TiZrPb2O6 (space group Pm, no. 6) by MACE-MPA-0 (machine-learned potential) (remark: doubtful: it relaxed to a cell whose proportions differ from the given one's by over 8%) → VRH shear modulus G 26.28 GPa, E_VRH 65.79 GPa, highest Γ-point phonon frequency of the simulation cell 749.5 cm-1, mixing enthalpy with respect to P21/m PbTiO3 and P21/m PbZrO3 12.53 meV atom⁻¹, Hill-averaged Poisson ratio 0.252, longitudinal wave velocity of the polycrystalline aggregate 3.627 km s⁻¹ [lab value: PbZr0.5Ti0.5O3 (alloy): shear modulus 30 GPa (ceramic, sample possibly porous)]
GaAlSb2 (space group Pmn21) by PET-OMat-S (machine-learned potential) → VRH shear modulus G 27.99 GPa, E_VRH 69.68 GPa, Hill-averaged Poisson ratio 0.245, empirical-model Hv 4.226 GPa, longitudinal wave velocity of the polycrystalline aggregate 4.205 km s⁻¹, shear sound speed (polycrystalline) 2.444 km s⁻¹ [lab value: Al0.5Ga0.5Sb (alloy, F-43m): Knoop hardness 335 kgf/mm² (polycrystal)]